formula & symmetry & system & theory & remark & result \\
\hline
IrRhCoCu & No. 156 & Pt_Co center, 1 in every 9 substituted & BEEF-vdW & - & DOS within ~0.4 eV of EF 0.988 states/eV per atom; spin polarization ratio near the Fermi energy -5.33 %; net spin magnetization integrated over the cell 25.25 Bohr magnetons; largest atomic spin magnetic moment 1.907 Bohr magnetons \\
ordered Sc2CS0.5Se0.5 & No. 187 & - & r²SCAN & - & cell volume per atom 16 A^3/atom \\
AgAl & R-3m & - & r²SCAN & - & lattice parameter along the a axis 2.930 Å; c-axis lattice parameter 53.26 Å \\
Ni3Cu4 & R3m & - & PBEsol & - & enthalpy of formation 0.0 eV atom⁻¹ \\
MgCoNi2N & No. 123 & - & HSE06 & - & calculated band-gap energy 0.0 eV \\
V2MoFe & No. 123 & - & HSE06 & - & DOS within ~0.4 eV of EF 0.337 states/eV per atom \\
Mg2ZnO3 & Ama2 & (010) surface, 11.9 Å film & HSE06 & - & VBM depth below vacuum 6.6 eV \\
ordered Cs0.5Rb0.5LiMoO4 & No. 143 & - & LDA & doubtful & conduction-band effective mass 6.22 mₑ \\